Compound & Case & Functional & Remark & Transition level above valence band of amorphous HfO2 (0/-2) [eV] \\
\hline
an O vacancy with 2 N in place of 2 O beside it near the interface of amorphous HfO2 on amorphous SiO2 & 0.3 Å into the amorphous HfO2 from interface 1 & HSE06 & one site in one model; includes a wider rearrangement of the stack; this method missed its lab check & 4.68 \\